Simulation summary

Crystal, Space group, Case, Method, Result
NiCuP (nickel copper phosphide), "F4̄3m, No. 216", -, DFT (r2SCAN), average partial charge on nickel by Bader partitioning 0.22 e; average partial charge on copper by Bader partitioning 0.33 e; average partial charge on phosphorus by Bader partitioning -0.55 e
Cr-Rh-Ir compound Cr₃Rh₂Ir₃, "Immm, No. 71", Ir-193 Moessbauer spectrometry, DFT (r2SCAN), average isomer shift relative to Ir metal 1.05 mm/s
K₂BeMnCl₆ (potassium beryllium manganese chloride), "R32, No. 155", -, r2SCAN+U+rVV10, electron effective mass 1.90 m₀
Pb₄MgTi₂WO₁₂, "I4/mmm, No. 139", -, DFT (r2SCAN), valence-band separation Ev1 − Ev2 0.17 eV
Sr-Pd-Al compound SrPd₃Al₂, "Cmcm, No. 63", -, DFT (r2SCAN), formation energy per atom -0.81 eV atom⁻¹
KFePO4, P21/c, -, r2SCAN+U shifted to the HSE06 gap, photon energy hν at the 1 per micron onset of direct absorption 4.37 eV; computed energy difference ΔE (absorption onset minus band gap) 0.62 eV; photon energy hν at the 10 per micron onset of direct absorption 5.96 eV; optical absorption coefficient for vertical transitions at a wavelength of 589 nm 0.00 per μm; ideal solar cell efficiency for a 0.5 μm thick absorber with direct absorption only 0.0 %
Sc-Mg-Ag compound Sc₅MgAg₆, "Immm, No. 71", -, DFT (r2SCAN), ⟨V_Bader⟩(Sc) 12.0 Å3; ⟨V_Bader⟩(Mg) 6.8 Å3; ⟨V_Bader⟩(Ag) 28.1 Å3
Bi₂SnS₄ (bismuth tin sulfide), "R3̄m, No. 166", -, r2SCAN shifted to the HSE06 gap with spin–orbit coupling, computed energy difference ΔE (absorption onset minus band gap) 0.22 eV; photon energy hν at the 10 per micron onset of direct absorption 1.30 eV; optical absorption coefficient for vertical transitions at a wavelength of 589 nm 42 per μm; ideal solar cell efficiency for a 0.5 μm thick absorber with direct absorption only 14.2 %